Calculated properties

Calculations on H_i in low-density a-InGaZnO₄ (ρ = 5.24 g/cm³) (sample #5, 168 atoms) with r²SCAN + transition-state theory (remark: a learned potential made the glass; the activation energy is too high, to judge by measurements) yield a log10 of the effective defect diffusivity in cm²/s at 100 °C, Fermi level at the conduction band minimum, including trapping at charge -1 of -15.2, a log10 of the effective defect diffusivity in cm²/s at 200 °C, Fermi level at the conduction band minimum, including trapping at charge -1 of -12.4, a log10 of the effective defect diffusivity in cm²/s at 300 °C, Fermi level at the conduction band minimum, including trapping at charge -1 of -10.6 and a log10 of the effective defect diffusivity in cm²/s at 400 °C, Fermi level at the conduction band minimum, including trapping at charge -1 of -9.4.